Calculated properties

Within DFT (r2SCAN), Ru$_{5}$Pt (space group P-62m, No. 189) is found to have a density of states at the Fermi energy including spin-orbit interaction of 0.75 per eV per atom and a cohesive energy including spin-orbit coupling of 5.94 eV per atom.

Within DFT (r2SCAN), MgPd4Te (space group Amm2) is found to have a density of states at the Fermi energy including spin-orbit interaction of 0.38 per eV per atom.

Within DFT (r2SCAN), Sc$_{3}$Mn$_{2}$PtGe$_{3}$ (space group Amm2, No. 38) is found to have a density of states at the Fermi energy including spin-orbit interaction of 0.38 per eV per atom.

Rb6I2BrCl2 (space group C2/m) was studied in r2SCAN+rVV10, where its density of states at the Fermi energy including spin-orbit interaction equals 0.05 per eV per atom.

GaZrTe (space group P4/nmm, No. 129) was studied in DFT (r2SCAN), where its density of states at the Fermi energy including spin-orbit interaction equals 0.42 per eV per atom.

Hf$_{2}$TiNi$_{2}$Pd$_{2}$As$_{4}$ (space group Pm, No. 6) was studied in DFT (r2SCAN), where its density of states at the Fermi energy including spin-orbit interaction equals 0.18 per eV per atom.

Y$_{3}$SiTe$_{2}$ (space group C2/c, No. 15) was studied in r2SCAN+rVV10, where its density of states at the Fermi energy including spin-orbit interaction equals 0.31 per eV per atom.

CrPd$_{6}$Sn (space group P4/mmm, No. 123) was studied in DFT (r2SCAN), where its density of states at the Fermi energy including spin-orbit interaction equals 0.88 per eV per atom.

Within r2SCAN+rVV10, ordered KSb$_{0.5}$As$_{0.5}$ (space group Amm2, No. 38) is found to have a density of states at the Fermi energy including spin-orbit interaction of 0.23 per eV per atom.

Ti$_{2}$PdAu$_{2}$ (space group Cmcm, No. 63) was studied in DFT (r2SCAN), where its density of states at the Fermi energy including spin-orbit interaction equals 0.57 per eV per atom.

Within DFT (r2SCAN), TaVPd$_{4}$ (space group C2/m, No. 12) is found to have a density of states at the Fermi energy including spin-orbit interaction of 0.44 per eV per atom.

Within r2SCAN+U+rVV10, CsTl2MnI8 (space group P2/m) is found to have a density of states at the Fermi energy including spin-orbit interaction of 0.38 per eV per atom.

Zn$_{2}$SiTe$_{4}$ (space group P-42m, No. 111) was studied in r2SCAN+rVV10, where its density of states at the Fermi energy including spin-orbit interaction equals 0.007 per eV per atom.

Within DFT (r2SCAN), Sc$_{3}$Ru$_{2}$Ir (space group P-3m1, No. 164) is found to have a density of states at the Fermi energy including spin-orbit interaction of 0.48 per eV per atom and a cohesive energy including spin-orbit coupling of 5.88 eV per atom.

YSbS (space group I4/mmm) was studied in DFT (r2SCAN), where its density of states at the Fermi energy including spin-orbit interaction equals 0.09 per eV per atom.

Within DFT (r2SCAN), La$_{3}$Rh$_{2}$Pd$_{2}$Sn$_{4}$ (space group Immm, No. 71) is found to have a density of states at the Fermi energy including spin-orbit interaction of 0.50 per eV per atom.

Au$_{8}$Sn$_{3}$Bi$_{3}$ (space group C2/m, No. 12) was studied in DFT (r2SCAN), where its density of states at the Fermi energy including spin-orbit interaction equals 0.39 per eV per atom.

Within DFT (r2SCAN), Sr$_{2}$AuIn$_{7}$ (space group P-4m2, No. 115) is found to have a density of states at the Fermi energy including spin-orbit interaction of 0.25 per eV per atom.

Within r2SCAN+rVV10, La$_{4}$AsTe$_{7}$ (space group P-4m2, No. 115) is found to have a density of states at the Fermi energy including spin-orbit interaction of 0.15 per eV per atom.

Hf$_{2}$ZrPt (space group P4/mmm, No. 123) was studied in DFT (r2SCAN), where its density of states at the Fermi energy including spin-orbit interaction equals 0.79 per eV per atom and its cohesive energy including spin-orbit coupling equals 6.26 eV per atom.

Within DFT (r2SCAN), Tl$_{2}$CdIn$_{3}$F$_{12}$ (space group R-3m, No. 166) is found to have a density of states at the Fermi energy including spin-orbit interaction of 0.27 per eV per atom.

Y4Ni3Pt (space group Pmm2) was studied in DFT (r2SCAN), where its density of states at the Fermi energy including spin-orbit interaction equals 0.72 per eV per atom and its cohesive energy including spin-orbit coupling equals 5.01 eV per atom.

Within r2SCAN+rVV10, Ag₂S₄SbSn (space group No. 31) is found to have a density of states at the Fermi energy including spin-orbit interaction of 0.43 per eV per atom.

Within DFT (r2SCAN), Ta$_{3}$Ru$_{4}$Zn (space group P4/mmm, No. 123) is found to have a density of states at the Fermi energy including spin-orbit interaction of 0.46 per eV per atom and a cohesive energy including spin-orbit coupling of 6.53 eV per atom.

Ca2HfPt7As3 (space group I-4m2) was studied in DFT (r2SCAN), where its density of states at the Fermi energy including spin-orbit interaction equals 0.31 per eV per atom.

Within r2SCAN+rVV10, BaZnBi3 (space group Pmn21) is found to have a density of states at the Fermi energy including spin-orbit interaction of 0.35 per eV per atom.

Y$_{3}$Ru$_{2}$Au (space group P4/mmm, No. 123) was studied in DFT (r2SCAN), where its density of states at the Fermi energy including spin-orbit interaction equals 0.51 per eV per atom.

Cu2ZnNiTe4 (space group I-42m) was studied in r2SCAN+rVV10, where its density of states at the Fermi energy including spin-orbit interaction equals 0.64 per eV per atom.

Within DFT (r2SCAN), FrAuGa (space group Cmce) is found to have a density of states at the Fermi energy including spin-orbit interaction of 0.02 per eV per atom.

Ca$_{2}$Rh$_{3}$CuSn$_{4}$ (space group P-4m2, No. 115) was studied in DFT (r2SCAN), where its density of states at the Fermi energy including spin-orbit interaction equals 0.55 per eV per atom.

Rb2RuOs3O12 (space group R-3m) was studied in DFT (r2SCAN), where its density of states at the Fermi energy including spin-orbit interaction equals 0.31 per eV per atom and its cohesive energy including spin-orbit coupling equals 4.95 eV per atom.

Within DFT (r2SCAN), Sr$_{3}$Ta$_{2}$O$_{7}$ (space group I4/mmm, No. 139) is found to have a density of states at the Fermi energy including spin-orbit interaction of 0.20 per eV per atom.